Within HSE06, Au₅Fe (space group Cmmm) (on the lattice of PdAu5) is found to have a magnetic moment of 0.62 μ_B/atom. Within vdW-DF3-opt1, Y6Ru4AgAu (space group I4/mmm) is found to have an E_f of -0.48 eV/atom.